DFT results

When CaAuAs in #189 is calculated with PBEsol, the ΔE (vs. P-6m2 phase) is -0.53 meV per atom.
When HfZrN2 in #166 is calculated with optB88-vdW (remark: doubtful: it includes the strain energy of another functional's geometry), the ΔE (vs. P-6m2 phase) is -51.89 meV per atom.
When SrAuBi in #129 is calculated with PET-MAD-S 1.6 (machine-learned potential), the ΔE (vs. P-6m2 phase) is 70.93 meV per atom.
When BaAuSn in P63/mmc is calculated with r2SCAN (remark: doubtful: it includes the strain energy of another functional's geometry), the ΔE (vs. P-6m2 phase) is 5.28 meV per atom.
When TaS2 in Pa-3 is calculated with HSE06+D3(BJ) (remark: doubtful: it includes the strain energy of another functional's geometry), the ΔE (vs. P-6m2 phase) is 471.9 meV per atom.
We ran vdW-DF-cx on zirconium monotelluride in #186 and found that its ΔE (vs. P-6m2 phase) is 599.4 meV per atom.